Simulation summary

CoGa₂Al₆ (P6̄2m, no. 189) | DFT (r2SCAN) | mean Bader basin volume (Co): 29.7 Å³ | mean Bader basin volume (Ga): 25.5 Å³ | mean Bader basin volume (Al): 10.0 Å³
La3Al4Ge4 (C2/m) | DFT (r2SCAN) | wavelength (dip in reflectance): 500 nm | reflectance (dip in reflectance): 48 %